First-principles data

HgZnSTe in R3m, +1% [11-20] uniaxial strain; Stillinger-Weber (force field); mean atomic volume 26 Å^3/atom
SeMoO6 in P4/mmm, pressurized to 2.5 GPa; PBE; density of states within about 0.2 eV of the Fermi energy 0.435 states/eV per atom